First-principles data

Within HSE06, CuHfN2 (space group P3m1) is found to have a lowest optical phonon at the zone centre (negative if imaginary) of 71.79 cm⁻¹.